Calculated properties

Q: What does PBEsol ΔSCF on r2SCAN+rVV10 geometries give for a surface Si atom (bonded to 4 Ni and Si, and to N of the adsorbate; 0.2 Å above the adsorbate-free surface's top heavy atom) beside intact adsorbed SiMe3(NHSiMe3) on NiSi(010) (clean surface, Pnma indexing, b = shortest axis) (surface coverage 0.44 nm⁻²) (remark: its lab check passed, but had no case like this; the thin slab distorts; the surface is metastable, as it has a lower form; at best metastable, as a reacted form is lower)?
A: The Si 2p3/2 BE (vs. E_F, one-point calibration to experiment) is 100.15 eV and the Si 2p3/2 binding energy shift relative to the substrate peak is 0.38 eV.

Task: estimate the RPBE on r2SCAN geometries result for vacancy-mediated migration of Zn in N1 Ta1 (space group P-62m) (on the Ta sublattice, in a pair with one Ta vacancy) (remark: not checked against measurements; activation energies built on it missed their lab check).
Answer: migration barrier within the (001) plane 3.53 eV, upper bound on the migration barrier for three-dimensional diffusion 4.55 eV and highest saddle-point energy for solute jumps, relative to the most stable solute–vacancy pair 3.47 eV

Q: What does transition-state theory with Eckart tunneling on PBE0-D3(BJ)//ωB97X-D3(BJ) give for the gas-phase reaction of Rh(C2H4)2(acac) with Si2H6 to give Rh(C2H4)2(SiH3)2(acac) (acac: acetylacetonate) (remark: the same calculation in ωB97M-V missed its lab check on rates; may be far slower at low pressure)?
A: The log₁₀ of the rate coefficient in cm³ molecule⁻¹ s⁻¹ at 100 °C in the high-pressure limit is -22.6, the log₁₀ of the rate coefficient in cm³ molecule⁻¹ s⁻¹ at 200 °C in the high-pressure limit is -21.0, the log₁₀ of the rate coefficient in cm³ molecule⁻¹ s⁻¹ at 300 °C in the high-pressure limit is -19.9 and the log₁₀ of the rate coefficient in cm³ molecule⁻¹ s⁻¹ at 400 °C in the high-pressure limit is -19.1.

Task: estimate the HSE06 hybrid DFT result for Mg on Si's site next to interstitial F in 4H-SiC (space group P63mc) (on the quasi-cubic site of Si, net spin 1 μB at charge 0 and 0 μB at charge -1).
Answer: (0/-) level relative to the valence band maximum 1.10 eV and (0/-) level's depth below the conduction band minimum 2.04 eV

Task: estimate the r2SCAN + T-matrix and Boltzmann transport result for the Sc(Zn) defect in Ga1 In1 O4 Zn1 (space group R3m) (ordered model, q = +1, n_def = 1×10²⁰ cm⁻³, without phonon-carrier scattering) (remark: this method missed its lab check on dopants that give free carriers; the real, disordered material conducts heat much less well).
Answer: mean rate of pure mass-difference scattering of phonons by defects at 1.5 THz 0.053 ns⁻¹ and mean rate of pure mass-difference scattering of phonons by defects at 2 THz 0.20 ns⁻¹

Q: What does LAK on r2SCAN geometries give for an O atom (neighbours Ga at 1.86 Å (which has 4 O), Ga at 1.89 Å (4 O), Ga at 1.98 Å (4 O); 1.81 Å from the defect) at an O vacancy (charge +2; the missing O was bonded to 3 Ga; nearest metals Ga at 1.8 Å, Ga at 2.4 Å, Ga at 2.6 Å, Ga at 2.9 Å and Ga at 3.3 Å) in amorphous Ga-Zn oxide (Ga:Zn = 5:1) (remark: such values missed their lab check; a learned potential made the glass; includes a lasting rearrangement of the glass)?
A: The ¹⁷O QCC (C_Q) is 5.35 MHz and the asymmetry parameter η of the electric field gradient tensor is 0.40.

Q: What does RPBE//rev-vdW-DF2 give for the reaction H2O* → OH* + H* on Mo(110) with 1.1 toluene per nm² preadsorbed (in-plane cell area 1.75 nm²) (remark: any barrier to entering the layer is left out)?
A: The apparent activation barrier, referenced to the gas-phase reactant is 0.36 eV.

Task: estimate the PBE0-D3(BJ)//ωB97X-D3(BJ) result for the gas-phase abstraction SiH(N(CH3)2)3 + CH3 → SiH(N(CH2)(CH3))(N(CH3)2)2 + CH4 (remark: the same calculation in ωB97M-V missed its lab check on activation energies).
Answer: enthalpy of the doublet transition state relative to the separated reactants at 298 K 16.0 kJ/mol

Task: estimate the optB88-vdW on rev-vdW-DF2 geometries result for an ordered monolayer of the thiol C4H10S (R-SH → RS* + ½ H2, R = butyl) on bare CoSi2(111), ending in a Si-Co-Si trilayer (Γ = 3.28 molecules nm⁻², 2/cell) (remark: not checked against measurements; noisy by about 0.05 eV).
Answer: work function Φ of the uncoated substrate 5.31 eV

Task: estimate the TASK on r2SCAN geometries result for α-phase Ga2O3 (space group R-3c) with 6.25% of the Ga atoms replaced by Al (2.6×10²¹ cm⁻³) (periodic neutral impurities, r2SCAN lattice of the undoped host, spin-orbit coupling neglected) (remark: not checked against measurements).
Answer: CB group velocity divided by that of the pristine host, corrected for supercell folding and taken at the level one electron per impurity atom would reach 0.99, spectral weight retained by the unfolded CB at the energy that one electron per dopant would fill it to 98 %, Al-projected weight of the conduction band at the E_F expected for one electron per dopant 0.6 % and replaced-atom character of the undoped conduction band at the energy corresponding to a filling of one electron per dopant 3.3 %

Q: What does rev-vdW-DF2 give for H loss from adsorbed NH3 to give NH2* and H* on the Al/Ni termination of NiAl(110) after preadsorption of 6.4 NH/nm² (in-plane cell area 0.94 nm²) (remark: this method missed its lab check on clean surfaces' barriers; the surface itself rearranges)?
A: The activation energy from the adsorbed reactant is 0.95 eV.

Q: What does r2SCAN meta-GGA give for Ru (space group Fm-3m) (under [110] uniaxial compressive stress) (remark: past the first instability in r2SCAN)?
A: The Ru–Ru bond length (most elongated bond, 8% compressive strain) is 2.683 Å, the Ru–Ru bond length (most elongated bond, 10% compressive strain) is 2.691 Å, the Ru–Ru bond length (most elongated bond, 12% compressive strain) is 2.702 Å, the Ru–Ru bond length (most elongated bond, 14% compressive strain) is 2.719 Å, the Ru–Ru bond length (most elongated bond, 14.7% compressive strain) is 2.736 Å and the Ru–Ru bond length (most elongated bond, 15.4% compressive strain) is 2.752 Å.

Task: estimate the HSE06 hybrid DFT result for the Ca(Ga)–Cd(Ga) pair in Ga1 N1 (charge -1, spin 1/2, about Cs symmetry, nucleus: N with 2 Ga at 1.90 Å, 1 Cd at 2.18 Å and 1 Ca at 2.24 Å, with the most spin).
Answer: isotropic ¹⁴N hfcc 25.5 MHz, ¹⁴N anisotropic hyperfine constant b (A∥ = a + 2b) 35.2 MHz, ¹⁴N quadrupole coupling constant e²qQ/h 4.48 MHz, η_Q 0.40, ∫(ρ↑ − ρ↓) dV over the atom's Voronoi cell 0.753 electrons and s-projected spin magnetization within the atom's PAW sphere 0.019 electrons

Q: What does harmonic transition-state theory on optB88-vdW//rev-vdW-DF2 give for the surface reaction CH3CH2I* → CH2CH2I* + H* over Rh(111) at a Me-amd coverage of 2.5 per nm² (1.57 nm² cell, Me-amd: N,N'-dimethylacetamidinate) (remark: the same calculation in rev-vdW-DF2 missed its lab check on clean surfaces' barriers; may be too fast, as any rise to the separated fragments isn't counted; a reactant or product has no intact minimum)?
A: The log10 of the forward rate coefficient in s⁻¹ at 200 °C is 3.6, the log10 of the forward rate coefficient in s⁻¹ at 300 °C is 5.1, the log10 of the forward rate coefficient in s⁻¹ at 400 °C is 6.3 and the log10 of the probability of reaction per impinging gas molecule at 300 °C, provided the layer does not block it is -1.7.

Q: What does LAK on r2SCAN+rVV10 geometries give for HfS2 (P-3m1) with As replacing 1.04% of the S atoms, i.e. 3.1×10²⁰ As atoms per cm³ (ordered uncharged dopants in a bulk layered crystal, r2SCAN+rVV10-optimized lattice of the undoped material, spin-orbit effects ignored) (remark: not checked against measurements; the valence band edge is ill-defined)?
A: The calculated mean energy of the lowest minority-spin As p level in the gap (above the valence band edge) is 0.10 eV, the calculated bottom of the lowest minority-spin As p level in the gap (above the valence band edge) is 0.01 eV, the calculated top of the lowest minority-spin As p level in the gap (above the valence band edge) is 0.24 eV, the filling of the lowest minority-spin As p level in the gap is 100 % and the share on As of the lowest minority-spin As p level in the gap is 28 %.

Task: estimate the harmonic transition-state theory on RPBE//rev-vdW-DF2 result for the reaction PtF6* → PtF5* + F* on Si-terminated PtSi(011) (axes b < a < c) precovered with 3.8 CH3 per nm² (1.58 nm² cell) (remark: an adsorbed state may be short-lived; it may split as it lands; no saddle, as the path falls straight to the products; may be too fast, as any rise to the separated fragments isn't counted; further bonds break past the saddle).
Answer: log10 of the forward rate coefficient in s⁻¹ at 200 °C 11.2, log10 of the forward rate coefficient in s⁻¹ at 300 °C 11.5 and log10 of the forward rate coefficient in s⁻¹ at 400 °C 11.7

Task: estimate the r2SCAN+rVV10 result for the etch step (*O)3Si(OH) + H2O(g) + H2O(g) → (*O)2Si(OH)2 + *OH + H2O(g) (H2O breaking the Si-O back bond, with a second H2O as the proton's relay) on amorphous SiO2 with a free OH density of 1.4 nm⁻² (reacting Si initially has O nearest neighbors at 1.62, 1.64, 1.64 and 1.66 Å and loses its bond to the one at 1.66 Å, 1.45 nm² cell) (remark: one patch of a glass that a learned potential made; one site of one small amorphous model; the surface is metastable, as it has a lower form; so low a frequency is only rough).
Answer: lower limit of the transition-state imaginary vibrational frequency 149 cm^-1

Q: What does r2SCAN+rVV10 give for atomic Rh on a single SnS2 sheet (1T polytype, isolated adatom)?
A: The distance to the closest S atom at the transition state for the easiest surface hop is 2.29 Å, the Δz from the clean surface's topmost atom, at the saddle point of the hop with the lowest activation energy is 1.03 Å, the q_Bader at the saddle point of the easiest hop is 0.33 e and the unsigned Hirshfeld spin moment of the adatom in the transition state for the easiest hop is 0.97 μB.

Q: What does r2SCAN meta-GGA give for vacancy-mediated migration of Mn in Al3 Nb1 (space group I4/mmm) (on the Al sublattice, in a pair with one Al vacancy) (remark: this method missed its lab check)?
A: The activation energy of diffusion at a fixed vacancy concentration is 1.27 eV.

Q: What does DD-PBE0 on HSE06 geometries give for Mg on Hf's site next to Mg on Hf's site in HfO2 (space group Pca21) (charge -1, spin 1/2, about C1 symmetry, nucleus: Hf with 7 O at 2.04 to 2.50 Å, 3.25 Å from the atom with the most spin) (remark: this charge is never the stable one; the electron may be partly the host's own; the isotropic part lacks core polarization)?
A: The isotropic hyperfine coupling constant of ¹⁷⁷Hf is 0.11 MHz and the dipolar ¹⁷⁷Hf hyperfine coupling constant T (A∥ = a_iso + 2T) is 2.21 MHz.

Q: What does RPBE-D3(0) on r2SCAN+rVV10 geometries give for a single Br atom interacting with a perfect free-standing graphene monolayer (remark: r2SCAN+rVV10 missed the one such barrier measured; bonds of the sheet break open; may not be converged; partly strain, at r2SCAN+rVV10's lattice constant)?
A: The transition-state energy E_TS for penetration (isolated-atom reference) is 13.01 eV and the transition-state energy for passing through the sheet, relative to ½ Br2 is 14.13 eV.

Task: estimate the PBEsol on r2SCAN geometries result for Y on Ni's site in amorphous Ni60Nb40 (mean over sites) (remark: not checked against measurements; a learned potential made the glass; only 2 sites gave a value).
Answer: E_sub (vs. bulk Y and bulk Ni) 1.88 eV

Task: estimate the ωB97M-V/SMD//B3LYP-D4 with 12 explicit outer waters plus a DLPNO-CCSD(T) correction found without them result for the aqueous complexation reaction [Hf(OH)6]²⁻ + C3H6O3 = [Hf(C3H4O3)(OH)4]²⁻ + 2 H2O (ligand, in any protonation state: L-lactate) (remark: not checked against measurements, and ωB97M-V/SMD's mean absolute error on binding constants is 2.5 log units; a structure keeps a stray imaginary mode).
Answer: base-10 logarithm of the equilibrium constant at 25 °C 11.5

Q: What does ωB97X-D3(BJ) give for gaseous NbO(OH)(OiPr)2 (name: hydroxodiisopropoxooxoniobium)?
A: The shortest Nb–O bond length (central atom to ligand) is 1.702 Å, the longest Nb–O distance from the central atom to a ligand is 1.915 Å, the smallest angle between two Nb–O bonds at the same Nb atom is 109 degrees and the widest O–Nb–O angle is 110 degrees.

Q: What does r2SCAN meta-GGA give for C_Si at the coincidence interface of tetragonal MoSi2(110) with wurtzite AlN(000-1) terminated by N (solute at the most open of the Si sites, 0.71 nm² of interface per solute, matching 4:9 surface unit cells, rotated 0.1°, AlN at -2.8% and -3.1% strain) (remark: not checked against measurements; an idealized interface, with no sites tried inside the AlN)?
A: The energy of the segregated solute minus that of the solute on a substitutional site in bulk MoSi2 is -1.23 eV.

Q: What does transition-state theory on RPBE with r2SCAN+rVV10's prefactor give for W/Mo(2 ML)/Ta(110) (single adatom, pseudomorphic film) (remark: not checked against measurements; the added element's arrangement is assumed)?
A: The hopping rate per path in the easiest direction at 25 °C is 0.12 s⁻¹, the hopping rate per path in the easiest direction at 100 °C is 58 s⁻¹, the hopping rate per path in the easiest direction at 250 °C is 64000 s⁻¹ and the hopping rate per path in the easiest direction at 400 °C is 3.1e+06 s⁻¹.

Task: estimate the HSE06 hybrid DFT result for interstitial H near the SiO2/Si(110) interface (0.3 Å from interface 1 into the Si, q = +1: bonded to 1 Si, q = -1: bonded to 1 Si) (remark: one site in one model; this method missed its lab check).
Answer: thermodynamic transition level ε(+1/-1) relative to the Si valence band maximum 0.93 eV, (+1/-1) charge transition level below the CBM of Si 0.19 eV, ε(+1/-1) − E_VBM, a-SiO2 4.47 eV and depth of the (+1/-1) defect level below the conduction band edge of amorphous SiO2 3.01 eV

Q: What does DD-PBE0 on r2SCAN geometries give for amorphous Zr2Al2O7 with one added In atom (net charge +3, mean of the cells) (remark: not checked against measurements; a learned potential made the glass; a lower path may be missing)?
A: The effective migration barrier over 10 Å, measured from the lowest site is 3.88 eV.

Q: What does optB88-vdW//rev-vdW-DF2 give for the surface dissociation step CH3NH* + * → CH3N* + H* on Al/Ru-terminated RuAl(110) (remark: the same calculation in rev-vdW-DF2 missed its lab check)?
A: The activation energy from the adsorbed reactant is 0.64 eV.

Q: What does RPBE//rev-vdW-DF2 give for SiHI2 adsorbed on Si-terminated MnP-type RhSi(011) (axes b < a < c) precovered with 4.4 PF3 per nm² (in-plane cell area 1.58 nm²) (remark: the same calculation in rev-vdW-DF2 missed its lab check on clean surfaces; an adsorbed state may be short-lived)?
A: The adsorption energy relative to that on the clean surface (positive = destabilized) is 2.31 eV.

Task: estimate the harmonic transition-state theory on RPBE//rev-vdW-DF2 result for cleavage of Si3H8* into SiH3SiHSiH3* and H* on CsCl-structured RuSi(110) with Ru/Si termination and 12.3 preadsorbed O per nm² (in-plane cell area 0.97 nm²) (remark: the layer has a lower arrangement that the search missed; the barrier may be too high, as the path starts above the reactants' lowest state; the surface itself rearranges; counts from the reactant's rearranged layer; the top may be too high, as its layer is in a higher form than the reactant's; the search may have missed a lower arrangement of the layer; may include a further rebuilding of the surface; a lower path, on which other bonds change too, may exist; any barrier to entering the layer is left out).
Answer: log10 of the probability of reaction per impinging gas molecule at 300 °C, provided the layer does not block it -17.7

Task: estimate the r2SCAN-D4/SMD//B3LYP-D4 result for the cleavage of the Si–Si bond in the Si cluster model SiH(SiH3)2-SiH3 by aqueous F⁻ (6 additional explicit water molecules, 1 M etchant, direct pathway without adduct formation) (remark: this method missed its lab check).
Answer: ΔG(separated reactants → reactant complex) at 25 °C 27.8 kJ/mol, Gibbs energy with respect to the infinitely separated reactants of the intermediate with the bond cleaved and a new group attached to the centre at 25 °C 110.2 kJ/mol, Gibbs free energy of TS2 (Si–O bond formation and 2 H transfers) relative to the separated reactants at 25 °C 112.6 kJ/mol and product-complex free energy at 25 °C, referenced to the free reactants -3.9 kJ/mol